Calculated properties

interstitial H in amorphous InGaZnO4, 168-atom sample no. 1 / HISS + transition-state theory with r2SCAN prefactors (remark: a learned potential made the glass; the activation energy is too high, to judge by measurements) / base-10 logarithm of the defect diffusivity in cm²/s at 100 °C in the +1 charge state -20.6 / base-10 logarithm of the defect diffusivity in cm²/s at 200 °C in the +1 charge state -16.2 / base-10 logarithm of the defect diffusivity in cm²/s at 300 °C in the +1 charge state -13.3 / base-10 logarithm of the defect diffusivity in cm²/s at 400 °C in the +1 charge state -11.3
hydrogen interstitial defect in a-In-Zn-O, In/Zn = 1/1, N = 162 atoms, sample 3 / HISS + transition-state theory with r2SCAN prefactors (remark: a learned potential made the glass; the activation energy is too high, to judge by measurements) / base-10 logarithm of the defect diffusivity in cm²/s at 100 °C in the +1 charge state -18.4 / base-10 logarithm of the defect diffusivity in cm²/s at 200 °C in the +1 charge state -14.6 / base-10 logarithm of the defect diffusivity in cm²/s at 300 °C in the +1 charge state -12.1 / base-10 logarithm of the defect diffusivity in cm²/s at 400 °C in the +1 charge state -10.5